Calculations on La₈P₃NTe₄ [R3̄m] with r2SCAN+rVV10 yield a ħω_p of 2.59 eV, a r.m.s. Fermi speed of 4.54 ×10⁵ m/s, a ρλ of 35.0 ×10⁻¹⁶ Ω m², a plasma frequency along the direction where it is lowest of 1.75 eV, a maximum Drude plasma frequency of 2.92 eV and a ρ × λ (best axis) of 27.8 ×10⁻¹⁶ Ω m².
With r²SCAN, we obtain for Ca₄Sn₅Ge₂ [P2/m] a ħω_p of 3.76 eV, a r.m.s. Fermi speed of 6.38 ×10⁵ m/s, a ρλ of 23.3 ×10⁻¹⁶ Ω m², a plasma frequency along the direction where it is lowest of 3.64 eV, a maximum Drude plasma frequency of 3.99 eV and a ρ × λ (best axis) of 21.5 ×10⁻¹⁶ Ω m².
With r²SCAN, we obtain for ZrMnGa2 [P4/mmm] a ħω_p of 3.46 eV, a r.m.s. Fermi speed of 4.55 ×10⁵ m/s, a ρλ of 21.0 ×10⁻¹⁶ Ω m², a plasma frequency along the direction where it is lowest of 3.27 eV, a maximum Drude plasma frequency of 3.55 eV and a ρ × λ (best axis) of 19.7 ×10⁻¹⁶ Ω m².
Calculations on YV₆Sn₂Ge₄ [P6/mmm] with r²SCAN yield a ħω_p of 2.26 eV, a r.m.s. Fermi speed of 3.51 ×10⁵ m/s, a ρλ of 35.1 ×10⁻¹⁶ Ω m², a plasma frequency along the direction where it is lowest of 1.53 eV, a maximum Drude plasma frequency of 2.54 eV and a ρ × λ (best axis) of 28.2 ×10⁻¹⁶ Ω m².
With r²SCAN, we obtain for DyMgSn [I4/mmm] a ħω_p of 3.03 eV, a r.m.s. Fermi speed of 5.16 ×10⁵ m/s, a ρλ of 28.8 ×10⁻¹⁶ Ω m², a plasma frequency along the direction where it is lowest of 2.10 eV, a maximum Drude plasma frequency of 3.41 eV and a ρ × λ (best axis) of 23.2 ×10⁻¹⁶ Ω m².
Calculations on ScIr₄Ga₃ [P4/mmm] with r²SCAN yield a ħω_p of 3.78 eV, a r.m.s. Fermi speed of 5.82 ×10⁵ m/s, a ρλ of 22.2 ×10⁻¹⁶ Ω m², a plasma frequency along the direction where it is lowest of 3.38 eV, a maximum Drude plasma frequency of 4.49 eV and a ρ × λ (best axis) of 13.7 ×10⁻¹⁶ Ω m².
Calculations on Ca₃Ag [Pnma] with r²SCAN yield a ħω_p of 3.15 eV, a r.m.s. Fermi speed of 3.76 ×10⁵ m/s, a ρλ of 20.0 ×10⁻¹⁶ Ω m², a plasma frequency along the direction where it is lowest of 3.04 eV, a maximum Drude plasma frequency of 3.36 eV and a ρ × λ (best axis) of 17.8 ×10⁻¹⁶ Ω m².
With r²SCAN, we obtain for Hf2Rh3Al9 [C2/c] a ħω_p of 1.34 eV, a r.m.s. Fermi speed of 3.23 ×10⁵ m/s, a ρλ of 96.6 ×10⁻¹⁶ Ω m², a plasma frequency along the direction where it is lowest of 1.13 eV, a maximum Drude plasma frequency of 1.46 eV and a ρ × λ (best axis) of 82.6 ×10⁻¹⁶ Ω m².
With r2SCAN+rVV10, we obtain for SrNi₄Bi₁₂ [Im3̄] a ħω_p of 3.63 eV, a r.m.s. Fermi speed of 4.86 ×10⁵ m/s and a ρλ of 20.0 ×10⁻¹⁶ Ω m².
With r²SCAN, we obtain for La₄C₂N₅ [C2/m] a ħω_p of 2.52 eV, a r.m.s. Fermi speed of 3.76 ×10⁵ m/s, a ρλ of 30.5 ×10⁻¹⁶ Ω m², a plasma frequency along the direction where it is lowest of 1.46 eV, a maximum Drude plasma frequency of 3.24 eV and a ρ × λ (best axis) of 20.4 ×10⁻¹⁶ Ω m².
Calculations on Ca₃Mg₂Al [P4/mmm] with r²SCAN yield a ħω_p of 4.79 eV, a r.m.s. Fermi speed of 6.42 ×10⁵ m/s, a ρλ of 14.6 ×10⁻¹⁶ Ω m², a plasma frequency along the direction where it is lowest of 4.59 eV, a maximum Drude plasma frequency of 4.89 eV and a ρ × λ (best axis) of 13.8 ×10⁻¹⁶ Ω m².
Calculations on V2MoRh [Cmcm] with r²SCAN yield a ħω_p of 4.14 eV, a r.m.s. Fermi speed of 3.34 ×10⁵ m/s, a ρλ of 11.6 ×10⁻¹⁶ Ω m², a plasma frequency along the direction where it is lowest of 3.98 eV, a maximum Drude plasma frequency of 4.28 eV and a ρ × λ (best axis) of 10.8 ×10⁻¹⁶ Ω m².
Calculations on MnCo [Cm] with r²SCAN yield a ħω_p of 2.65 eV, a r.m.s. Fermi speed of 2.59 ×10⁵ m/s, a ρλ of 21.5 ×10⁻¹⁶ Ω m², a plasma frequency along the direction where it is lowest of 1.01 eV, a maximum Drude plasma frequency of 3.33 eV and a ρ × λ (best axis) of 13.3 ×10⁻¹⁶ Ω m².
Calculations on V₅WSi₂ [P4̄m2] with r²SCAN yield a ħω_p of 2.85 eV, a r.m.s. Fermi speed of 1.84 ×10⁵ m/s, a ρλ of 12.6 ×10⁻¹⁶ Ω m², a plasma frequency along the direction where it is lowest of 2.57 eV, a maximum Drude plasma frequency of 2.97 eV and a ρ × λ (best axis) of 11.8 ×10⁻¹⁶ Ω m².
Calculations on YFe₃Co₂ [P6/mmm] with r²SCAN yield a ħω_p of 4.47 eV, a r.m.s. Fermi speed of 4.53 ×10⁵ m/s, a ρλ of 13.3 ×10⁻¹⁶ Ω m², a plasma frequency along the direction where it is lowest of 4.24 eV, a maximum Drude plasma frequency of 4.90 eV and a ρ × λ (best axis) of 11.1 ×10⁻¹⁶ Ω m².
With r²SCAN, we obtain for MoNi12In3 [P4/mmm] a ħω_p of 2.06 eV, a r.m.s. Fermi speed of 2.04 ×10⁵ m/s, a ρλ of 29.7 ×10⁻¹⁶ Ω m², a plasma frequency along the direction where it is lowest of 1.33 eV, a maximum Drude plasma frequency of 2.34 eV and a ρ × λ (best axis) of 23.1 ×10⁻¹⁶ Ω m².
With r²SCAN, we obtain for Fe₄CoB₂P [I4/mcm] a ħω_p of 3.59 eV, a r.m.s. Fermi speed of 2.42 ×10⁵ m/s, a ρλ of 12.5 ×10⁻¹⁶ Ω m², a plasma frequency along the direction where it is lowest of 3.29 eV, a maximum Drude plasma frequency of 3.72 eV and a ρ × λ (best axis) of 11.9 ×10⁻¹⁶ Ω m².
With r²SCAN, we obtain for Y11Co4Al9 [Cmmm] a ħω_p of 2.33 eV, a r.m.s. Fermi speed of 3.07 ×10⁵ m/s, a ρλ of 31.1 ×10⁻¹⁶ Ω m², a plasma frequency along the direction where it is lowest of 1.09 eV, a maximum Drude plasma frequency of 3.50 eV and a ρ × λ (best axis) of 14.9 ×10⁻¹⁶ Ω m².
Calculations on V₄SiTe₈ [F4̄3m] with r2SCAN+rVV10 yield a ħω_p of 1.23 eV, a r.m.s. Fermi speed of 1.34 ×10⁵ m/s, a ρλ of 90.4 ×10⁻¹⁶ Ω m² and a current spin polarization of -68 %.
With r²SCAN, we obtain for Sc₂MgHf₂ [R3̄m] a ħω_p of 2.48 eV, a r.m.s. Fermi speed of 2.54 ×10⁵ m/s, a ρλ of 21.6 ×10⁻¹⁶ Ω m², a plasma frequency along the direction where it is lowest of 0.73 eV, a maximum Drude plasma frequency of 3.00 eV and a ρ × λ (best axis) of 15.0 ×10⁻¹⁶ Ω m².
With r²SCAN, we obtain for La₂Fe₅Co₁₂ [R3̄m] a ħω_p of 2.98 eV, a r.m.s. Fermi speed of 2.41 ×10⁵ m/s, a ρλ of 20.4 ×10⁻¹⁶ Ω m², a plasma frequency along the direction where it is lowest of 2.95 eV, a maximum Drude plasma frequency of 2.99 eV and a ρ × λ (best axis) of 20.0 ×10⁻¹⁶ Ω m².
Calculations on Ba₈Pt₄Au [Cm] with r²SCAN yield a ħω_p of 1.29 eV, a r.m.s. Fermi speed of 2.55 ×10⁵ m/s, a ρλ of 80.8 ×10⁻¹⁶ Ω m², a plasma frequency along the direction where it is lowest of 1.04 eV, a maximum Drude plasma frequency of 1.48 eV and a ρ × λ (best axis) of 63.4 ×10⁻¹⁶ Ω m².
With r²SCAN, we obtain for Pd₆Au₃Sb [P2₁/m] a ħω_p of 4.00 eV, a r.m.s. Fermi speed of 5.24 ×10⁵ m/s, a ρλ of 17.2 ×10⁻¹⁶ Ω m², a plasma frequency along the direction where it is lowest of 3.53 eV, a maximum Drude plasma frequency of 4.38 eV and a ρ × λ (best axis) of 14.7 ×10⁻¹⁶ Ω m².
With r²SCAN, we obtain for Pd₅Zn₂Al [Pbam] a ħω_p of 4.41 eV, a r.m.s. Fermi speed of 6.39 ×10⁵ m/s, a ρλ of 17.2 ×10⁻¹⁶ Ω m², a plasma frequency along the direction where it is lowest of 4.18 eV, a maximum Drude plasma frequency of 4.55 eV and a ρ × λ (best axis) of 16.5 ×10⁻¹⁶ Ω m².
Calculations on La₂ScPd₄Sb₃ [P4̄m2] with r²SCAN yield a ħω_p of 2.34 eV, a r.m.s. Fermi speed of 3.34 ×10⁵ m/s, a ρλ of 32.4 ×10⁻¹⁶ Ω m², a plasma frequency along the direction where it is lowest of 1.58 eV, a maximum Drude plasma frequency of 2.64 eV and a ρ × λ (best axis) of 26.3 ×10⁻¹⁶ Ω m².
With r²SCAN, we obtain for Mn₆Ge₂CN [P4̄m2] a ħω_p of 3.43 eV, a r.m.s. Fermi speed of 4.04 ×10⁵ m/s, a ρλ of 18.2 ×10⁻¹⁶ Ω m², a plasma frequency along the direction where it is lowest of 3.30 eV, a maximum Drude plasma frequency of 3.68 eV and a ρ × λ (best axis) of 17.6 ×10⁻¹⁶ Ω m².
Calculations on Sr₆RhIr [C2/m] with r2SCAN+rVV10 yield a ħω_p of 2.40 eV, a r.m.s. Fermi speed of 3.87 ×10⁵ m/s, a ρλ of 35.3 ×10⁻¹⁶ Ω m², a plasma frequency along the direction where it is lowest of 2.21 eV, a maximum Drude plasma frequency of 2.70 eV and a ρ × λ (best axis) of 29.2 ×10⁻¹⁶ Ω m².
Calculations on Ba₂Sr₆PdPt [Fm3̄m] with r²SCAN yield a ħω_p of 2.47 eV, a r.m.s. Fermi speed of 4.51 ×10⁵ m/s, a ρλ of 37.8 ×10⁻¹⁶ Ω m² and a current spin polarization of -26 %.
Calculations on Sc₈Ge₃Te₄Se [R3̄m] with r²SCAN yield a ħω_p of 3.09 eV, a r.m.s. Fermi speed of 5.12 ×10⁵ m/s, a ρλ of 27.1 ×10⁻¹⁶ Ω m², a plasma frequency along the direction where it is lowest of 2.70 eV, a maximum Drude plasma frequency of 3.26 eV and a ρ × λ (best axis) of 25.0 ×10⁻¹⁶ Ω m².
With r²SCAN, we obtain for RhPtSb2 [P-3m1] a ħω_p of 6.22 eV, a r.m.s. Fermi speed of 8.20 ×10⁵ m/s, a ρλ of 10.8 ×10⁻¹⁶ Ω m², a plasma frequency along the direction where it is lowest of 5.83 eV, a maximum Drude plasma frequency of 6.41 eV and a ρ × λ (best axis) of 10.1 ×10⁻¹⁶ Ω m².
Calculations on Y₃Pt₃InSn₂ [Amm2] with r²SCAN yield a ħω_p of 3.63 eV, a r.m.s. Fermi speed of 5.57 ×10⁵ m/s, a ρλ of 21.4 ×10⁻¹⁶ Ω m², a plasma frequency along the direction where it is lowest of 2.38 eV, a maximum Drude plasma frequency of 5.21 eV and a ρ × λ (best axis) of 10.9 ×10⁻¹⁶ Ω m².
Calculations on Pd2ZrGe [Cmcm] with r²SCAN yield a ħω_p of 3.94 eV, a r.m.s. Fermi speed of 4.04 ×10⁵ m/s, a ρλ of 13.5 ×10⁻¹⁶ Ω m², a plasma frequency along the direction where it is lowest of 3.28 eV, a maximum Drude plasma frequency of 4.61 eV and a ρ × λ (best axis) of 10.5 ×10⁻¹⁶ Ω m².